PBE0-D3(BJ) on r²SCAN+rVV10 geometries predicts that the reaction Ge-O + NH3 → Ge-NH2 + H-O of one molecule with one Ge-O bond in amorphous GeO2 (at one 1.76 Å bond picked as typical, with the attacked Ge bonded to O at 1.76, O at 1.76, O at 1.76 and O at 1.77 Å, and the leaving O to 2 Ge at an angle of 126° to the bond) (remark: not checked against measurements; a learned potential made the glass; other bonds change too; includes a lasting rearrangement of the glass) has an energy of the pre-reaction complex relative to the gas-phase molecule and the bare glass of -1.02 eV.

PBE0-D3(BJ) on r²SCAN+rVV10 geometries gives the reaction Si-O + CH3OH → Si-OCH3 + H-O of one molecule with one Si-O bond in OSG (SiCOH) with one methyl group per Si atom (modeled as Si22C22O33H66) (site selected as typical, Si–O distance 1.63 Å, first shell of 3 O and 1 C for the attacked Si and 2 Si for the leaving O, Si–O–Si = 130°) (remark: not checked against measurements; the glass is a bond-switching model) an energy of the pre-reaction complex relative to the gas-phase molecule and the bare glass of -0.40 eV.

rev-vdW-DF2 on r²SCAN+rVV10 geometries predicts that the reaction Si-N + HBr → Si-Br + H-N of one molecule with one Si-N bond in silicon-rich hydrogenated amorphous silicon nitride (SiN:H) with 13% H (modelled as Si52N56H16) (at one 1.74 Å bond picked for a low transition state and for a low product, with the attacked Si bonded to 2 N and 2 Si, and the leaving N to 1 H and 2 Si at angles of 113° and 138° to the bond) (remark: not checked against measurements; the glass is a bond-switching model) has an energy of the pre-reaction complex relative to the gas-phase molecule and the bare glass of -0.31 eV.